Calculated properties

B1 Ga1 P2 (P-4m2, tetragonal), under uniaxial strain of +1.6% in the [100] direction, other dimensions fixed by HSE06 → computed bandgap 1.2 eV
AuCd-type MoIr, -1% [001] uniaxial strain by r2SCAN → lowest zone-centre optic mode frequency (negative when imaginary) 89.94 cm^-1
hafnium rhodium phosphide (HfRhP) (P-62m, hexagonal), at the lattice parameters of TaRhP by r2SCAN → electronic DOS in a window of about ±0.2 eV centered on the Fermi energy 0.458 states/eV per atom
yttrium copper carbide (YCuC2) (Amm2, orthorhombic) by PBEsol → formation energy per atom -0.1 eV/atom
calcium cobalt arsenide (CaCo2As2) (P-3m1, trigonal) by MS-B86bl → formation energy per atom -0.5 eV/atom
TlPd5As (P4/mmm), on the lattice of CdPd5As by PBEsol → electronic DOS in a window of about ±0.2 eV centered on the Fermi energy 0.146 states/eV per atom
Ag2SbOF5 (Imm2) by r2SCAN (remark: without LO-TO splitting) → highest Γ-point phonon frequency 755 cm^-1
scandium gallium aluminum antimonide (ScGa4AlSb6) (P3m1, trigonal) by r2SCAN+D3(BJ)+SOC → V/N 30 Å3/atom
chalcopyrite lithium gallium ditelluride (I-42d, tetragonal) by PBEsol → V/N 29 Å3/atom
Bi1 Ca1 Mg1 Sb1 Sr1 (Cmc21, orthorhombic) by LDA (remark: doubtful: it includes the strain energy of another functional's geometry) → formation energy per atom -1.0 eV/atom
Au-Ni-Sn compound Au2Ni3Sn2 (R-3m, rhombohedral) by r2SCAN+rVV10 → electronic DOS in a window of about ±0.2 eV centered on the Fermi energy 0.435 states/eV per atom
Si7C (Pmm2) by r2SCAN → calculated density 2.504 g/cm³, mean nearest-neighbour distance 2.138 Å, lattice parameter a 3.635 Å, b lattice parameter 7.357 Å, c-axis lattice parameter 5.173 Å, mean first-shell distance ⟨R⟩ for the Si site 2.266 Å